Calculated properties

| crystal | space group | functional | remark | c-axis length [angstrom] |
|---|---|---|---|---|
| Ag3V | I4/mmm | r2SCAN meta-GGA | not the ground state; doubtful | 8.194 |
| Tl2TeO4 | I4/mmm | DFT (PBEsol) | doubtful | 14.41 |